Computed values

tetragonal Ti-Co-Zn compound Ti2CoZn (space group P4/mmm) by r2SCAN → log-log slope of magnetic moment versus volume 1.25, bulk modulus 135 GPa